Q: What does EAM (force field) give for TiW2 (space group No. 69)?
A: The mean atomic volume is 16.4 Å3/atom.

Q: What does optB88-vdW give for thorium nitride bromide (space group No. 129)?
A: The mean atomic volume is 21.5 Å3/atom.

Task: estimate the DFT (PBE) result for AlGaN2 (space group No. 29) (2/2 SL).
Answer: mean atomic volume 11.2 Å3/atom

Task: estimate the r2SCAN meta-GGA result for Ga2AsP (space group P-4m2) (3 + 3 superlattice).
Answer: mean atomic volume 21.5 Å3/atom

Q: What does DFT (PBE) give for Sc4AlGaN6 (space group No. 59) (2/2 SL)?
A: The mean atomic volume is 10.8 Å3/atom.

Task: estimate the EAM (force field) result for CoPd2Ni2 (space group No. 160).
Answer: mean atomic volume 12.8 Å3/atom

Q: What does PW91 give for W3Mo (space group No. 10)?
A: The mean atomic volume is 16.1 Å3/atom.

Task: estimate the DFT (PBEsol) result for LiBiTe2 (space group No. 141).
Answer: mean atomic volume 29.0 Å3/atom

Q: What does PBE+D3(BJ) give for ZrSnSe2S2 (space group No. 156) (4/4 SL)?
A: The mean atomic volume is 23.7 Å3/atom.

Task: estimate the MACE-MPA-0 (machine-learned potential) result for PbSiCSn (space group No. 31).
Answer: mean atomic volume 21.3 Å3/atom

Task: estimate the SevenNet-l3i5 (machine-learned potential) result for Y3AlC (space group No. 221).
Answer: mean atomic volume 23.4 Å3/atom

Q: What does DFT-LDA give for Ti2PdPtGeSi (space group P-4m2) (2 + 2 superlattice)?
A: The mean atomic volume is 16.5 Å3/atom.

Task: estimate the DFT (PBE) result for Pd2SiGe (space group No. 26) (1/1 SL).
Answer: mean atomic volume 15.8 Å3/atom

Q: What does DFT-LDA give for ZrBr2Cl2 (space group No. 2) (1/1 SL)?
A: The mean atomic volume is 27.7 Å3/atom.

Task: estimate the Stillinger-Weber (force field) result for Zn2STe (space group P-4m2).
Answer: mean atomic volume 24.2 Å3/atom

Task: estimate the MACE-MPA-0 (machine-learned potential) result for PtPdSi (space group No. 119) (remark: doubtful).
Answer: mean atomic volume 15.6 Å3/atom

Q: What does PBE+D3(BJ) give for WMoS2Se2 (space group No. 156)?
A: The mean atomic volume is 18.5 Å3/atom.

Task: estimate the DFT (PBEsol) result for FeNiB2 (space group No. 26).
Answer: mean atomic volume 7.7 Å3/atom

Task: estimate the PET-OMat-S (machine-learned potential) result for BaSrPt2Al2 (space group Pmm2) (1 + 1 superlattice).
Answer: mean atomic volume 26.4 Å3/atom

Task: estimate the DFT (PBEsol) result for Cd3HgSe2Te2 (space group No. 156).
Answer: mean atomic volume 31.3 Å3/atom

Task: estimate the DFT-LDA result for In4Al2PNSb4 (space group No. 115) (1/1 SL).
Answer: mean atomic volume 27.0 Å3/atom

Q: What does DFT (PBEsol) give for ZrTiGe2 (space group Pmma)?
A: The mean atomic volume is 17.1 Å3/atom.

Q: What does DFT (PBE) give for HfMoN2 (space group No. 187)?
A: The mean atomic volume is 10.9 Å3/atom.

Q: What does DFT (PBE) give for Pt2NiPdGe4 (space group Pm) (1 + 1 superlattice)?
A: The mean atomic volume is 16.1 Å3/atom.

Task: estimate the GFN1-xTB (tight binding) result for In2Al4As4BiP (space group No. 156) (1/1 SL).
Answer: mean atomic volume 24.8 Å3/atom

Q: What does SCAN give for calcium bromide chloride (space group No. 216) (1/1 SL)?
A: The mean atomic volume is 27.4 Å3/atom.

Q: What does r2SCAN meta-GGA give for Zn6SSe5 (space group No. 8)?
A: The mean atomic volume is 22.2 Å3/atom.

Q: What does DFT (PBE) give for InBNSb (space group R3m)?
A: The mean atomic volume is 17.8 Å3/atom.

Q: What does PW91 give for PdPtGeSi (space group No. 6) (1/1 SL)?
A: The mean atomic volume is 16.2 Å3/atom.

Task: estimate the MACE-MPA-0 (machine-learned potential) result for NaSbSe2 (space group Pmmn).
Answer: mean atomic volume 26.3 Å3/atom

Task: estimate the EAM (force field) result for FePdNiPt (space group No. 123) (1/1 SL).
Answer: mean atomic volume 13.0 Å3/atom

Q: What does DFT (PBEsol) give for MnFePtNi (space group No. 160) (remark: not the ground state)?
A: The mean atomic volume is 12.7 Å3/atom.